* 2H-AlN, Ni at the Al position (NiAl), charge -2, spin 1/2, about Cs symmetry, nucleus: Al with 4 N at 1.88 to 1.89 Å, 5.06 Å from the atom with the most spin: PBEsol on HSE06 geometries e²qQ/h of ²⁷Al -0.45 MHz, N↑ − N↓ in the atom's Voronoi cell 0.002 electrons
* α-Al2O3 in R-3c, interstitial Ru, charge +3, spin 1/2, about C1 symmetry, nucleus: Al with 6 O at 1.85 to 1.99 Å, 3.37 Å from the atom with the most spin, the higher in isotropic coupling's size of 2 such: DD-PBE0 on HSE06 geometries (remark: the sign means little, as η is near 1) e²qQ/h of ²⁷Al 1.42 MHz